Computed values

DFT (LDA) run on layered Li2MnO3 (C2/m, No. 12), neutral v_{Li} (site 3 of 3), 36-atom supercell finished: mean outward shift of the defect site's first shell of neighbours = 0.044 Å, largest shift of a host atom = 0.097 Å